Task: estimate the r2SCAN+U result for spinel Cr<sub>2</sub>MnO<sub>4</sub>.
Answer: heat of formation -2.3 eV atom⁻¹

Task: estimate the r2SCAN+rVV10 result for In<sub>2</sub>O<sub>5</sub>P (space group P-1, triclinic).
Answer: heat of formation -2.2 eV atom⁻¹

Q: What does r2SCAN+rVV10 give for CaMn2Bi2 (space group P21/m)?
A: The DOS effective mass of electrons m<sub>de</sub> is 1.68 m_0, the density of states effective mass of holes m<sub>dh</sub> is 1.57 m_0, the smallest splitting between the lowest and next conduction bands near the conduction band minimum is 0.05 eV, the m*<sub>e</sub> along the lightest axis is 0.46 m_0, the m*<sub>e</sub> along the heaviest axis is 3.15 m_0 and the splitting between the spin-up and spin-down conduction band minima is 0.00 eV.

Q: What does r2SCAN+rVV10 give for BaGaBi2 (space group Cccm)?
A: The heat of formation is -0.6 eV atom⁻¹.